orthorhombic TcPuB₄ (1 0 0) surface (Pbam), outermost layer B (out of PuTcB₂), subsurface B, PuTcB (out of PuTcB₂) and B | r2SCAN | surface relaxation Δz of the outer B atoms (relative to the slab center, outward positive) -0.35 Å
hexagonal RuScSi (P6̄2m), neutral silicon vacancy defect (Vac_Si), under Si-rich growth conditions, lattice site 2d (1/3, 2/3, 0.5) | r2SCAN | defect formation energy 3.1 eV
monoclinic In₂Ag₂TeS₃ (2 0 1̄) surface (C2), outermost layer S, subsurface In, from the bulk band edges | HSE06 | E_vac − E_CBM 4.8 eV
orthorhombic C₇H₆NNaO₃S₂ (0 1 1) surface (P2₁2₁2₁), outermost layer H, subsurface O (out of NaCHO₂N), CH, O, S (out of CS), half a layer of C₂H₄, C (out of CS), C₂HO, NaCHON (out of NaCHO₂N), C and C₂H₂S, from the bulk band edges | r²SCAN+rVV10 | E_vac − E_CBM 3.6 eV
orthorhombic PtTaTe₅ (Cmcm) | r²SCAN+rVV10 | density of states at the Fermi energy including spin-orbit interaction 0.21 per eV per atom
hexagonal Co₃U₂Si (P6₃/mmc), neutral cobalt vacancy defect (Vac_Co), Co-rich | r2SCAN | energy of formation with atoms fixed at their unrelaxed positions 2.11 eV | Δμ_tot 0.8 Bohr magnetons
hexagonal TaLiO₂ (P6₃/mmc), oxygen vacancy defect (Vac_O) | r²SCAN with HSE06 band edges | trap level Et − Ev (0/1−) 1.99 eV | trap depth Ec − Et (0/1−) 0.71 eV | trap level Et − Ev (1−/2−) 2.46 eV | trap depth Ec − Et (1−/2−) 0.24 eV
tetragonal NaRbS (P4/nmm), barium on the rubidium site (Ba_Rb) | r²SCAN+rVV10 with HSE06 band edges (remark: further charges may be stable) | trap level Et − Ev (1+/0) 3.39 eV | trap depth Ec − Et (1+/0) 0.08 eV
rhombohedral GdRbS₂ (101̄4) surface (R3̄m), outermost layer S, subsurface RbGd, from the bulk band edges | r²SCAN+rVV10 | E_vac − E_CBM 2.3 eV
cubic Na₃SbO₃ (3 1 0) surface (I4̄3m), outermost layer Na (out of NaO), subsurface Na (out of NaO), O (out of NaO), O (out of NaO), half a layer of Na₂O₂, Sb (out of NaSb), Na (out of NaO), O (out of NaO) and Sb, from the bulk band edges | HSE06 | ionisation energy 4.6 eV
Sr2CuO3 (Immm), Sr migration by the vacancy mechanism, charge: 2, path: the easiest | HSE06 on a learned potential's paths | activation barrier for hopping 1.28 eV
CdSO4 (Cmcm), (010) surface, ending in 2 O over S | r2SCAN | surface formation energy 0.6 J/m^2